HSE06 on r²SCAN geometries predicts that an O atom (bonded to 1 In, 1 Ga and 2 Zn; to 2 In and 1 Zn without the defect; 3.45 Å from the defect) at interstitial H (charge -1; as a hydroxyl; nearest metals Zn at 2.1 Å, Ga at 2.4 Å, In at 2.5 Å, Zn at 2.6 Å and Zn at 2.7 Å) in InGaZnO₄ in the amorphous phase (remark: such values missed their lab check; a learned potential made the glass; metals trap two of the electrons, and in HSE06 such forms are almost never as stable as charge +1; includes a lasting rearrangement of the glass) has an oxygen-17 quadrupolar coupling C_Q of -1.34 MHz.